{"compound": "amorphous indium-zinc oxide (1:1 In:Zn)", "system": "Zn atom (bonded to 4 O; 3.42 Å from the defect) at interstitial H (charge -1; as H on metal; nearest metals Zn at 1.6 Å, In at 2.0 Å, Zn at 2.4 Å, Zn at 2.7 Å and Zn at 3.1 Å)", "method": "r2SCAN", "remark": "not checked against measurements; a learned potential made the glass; usually not the lowest form at this charge; includes a lasting rearrangement of the glass; without the cell's charged background, about 0.2 eV higher per unit of positive charge; with the core hole its sign may differ", "initial-state Zn 1s core-level binding energy shift relative to the Zn average in the defect-free film [eV]": -0.47, "initial-state ΔBE(Zn 1s) vs. the same atom without the defect [eV]": 0.03}